Simulation summary

HfTi2Mo3N6 in P3m1 / DFT (PBE) / density of states within about 0.4 eV of the Fermi level 0.521 states/eV per atom
Chevrel-phase Mo6AgS8, +1.5% [1-100] uniaxial strain / GFN1-xTB (tight binding) (remark: doubtful: the cells may differ in a second way, such as a distortion that only some of them made, so their differences needn't come from the stated change) / density of states within about 0.4 eV of the Fermi level 0.678 states/eV per atom / energy relative to the unstrained cell -2.998 meV/atom / uniaxial stress, positive in tension -0.082 GPa
Mo2Re2SSe7 in P3m1 / MS2 / density of states within about 0.4 eV of the Fermi level 0.580 states/eV per atom
Sn2Si4C5Ge in P3m1, (0001) plane strained biaxially by +1.5% / DFT (PBE) / density of states within about 0.4 eV of the Fermi level 0.096 states/eV per atom / energy relative to the unstrained cell 5.251 meV/atom / mean in-plane stress, positive in tension 4.332 GPa
Bi2Te in P-3m1 / PBE+D3(BJ) (remark: doubtful) / density of states within about 0.4 eV of the Fermi level 0.496 states/eV per atom
NaCl-type CdSe, NaCl-type starting structure / WC (remark: doubtful) / density of states within about 0.4 eV of the Fermi level 0.184 states/eV per atom
Sn3Si5C4Ge4 in P3m1, pressurized to 2.5 GPa / DFT-LDA / density of states within about 0.4 eV of the Fermi level 0.150 states/eV per atom
CuZn5Te6 in P3m1 / DFT (PBEsol) / density of states within about 0.4 eV of the Fermi level 0.232 states/eV per atom
Li2AgF6 in Cmmm / DFT (PBEsol) / density of states within about 0.4 eV of the Fermi level 0.700 states/eV per atom / energy relative to the P42/mnm order 73.26 meV/atom
SnSe2 in Fd-3m, on the lattice of SnS2 / PBE+D3 (remark: doubtful) / density of states within about 0.4 eV of the Fermi level 0.206 states/eV per atom
Ag5In3Sb4 in Pmm2, (001) in-plane biaxial strain of +1.6%, no out-of-plane cell relaxation / DFT (PBEsol) / density of states within about 0.4 eV of the Fermi level 0.387 states/eV per atom / energy relative to the unstrained cell 4.532 meV/atom / mean in-plane stress, positive in tension 1.897 GPa
WTeReS9 in P3m1 / DFT (PBE) (remark: doubtful: the average over energy may be far from the value at the Fermi level itself, and can even change the other way) / density of states within about 0.4 eV of the Fermi level 0.468 states/eV per atom